crystal  symmetry  case  method  work function [eV]
tetragonal HfTa4Si3(101)  I4/mcm, No. 140  film thickness 4.5 Å  r2SCAN  4.10